First-principles data

| compound | symmetry | system | functional | volume per atom [Å³ per atom] |
|---|---|---|---|---|
| Nb$_2$ZrMoO$_8$ | Pmm2 | uniaxial strain ∥ [010]: +1.5% | MACE-MPA-0 (machine-learned potential) | 11.1 |